Computed values

TASK run on gamma-TaNO, +2.25% shear strain between [100] and [010] finished: electron effective mass m* = 1.17 m_e
DFT-PBEsol run on tetragonal tantalum silicide Ta3Si (I-4) finished: V/N = 16.6 A^3/atom
WC run on cubic YAgCuPb intermetallic (F-43m) (remark: without LO-TO splitting) finished: highest optical phonon frequency at Γ = 157 cm-1
mBJ run on In2Ti2O7 (C2/m) (remark: doubtful) finished: directionally averaged hole effective mass (harmonic mean) = 2.019 m_e
r2SCAN+D3(BJ) run on monoclinic Hf1 S8 Se2 Sn4 (C2/m), -3% biaxial strain in the (001) plane finished: cell parameter a = 22.23 Å, b = 3.565 Å, c = 9.012 Å, ρ = 5.139 g cm⁻³, average distance from each atom to its closest neighbor = 2.554 Å, d_min(Se–first shell) = 2.649 Å
LAK run on Ru2NiCuAl2 (P4mm) finished: average DOS within approximately ±0.4 eV of the Fermi level = 0.807 states/eV per atom
MACE-MPA-0 (machine-learned potential) run on rhombohedral H4 Se1 Y2 (R-3m) finished: V/N = 12.7 A^3/atom
PET-OMat-S (machine-learned potential) run on trigonal cadmium bismuth oxide CdBi2O6 (P-31m) (remark: without LO-TO splitting) finished: highest optical phonon frequency at Γ = 533 cm-1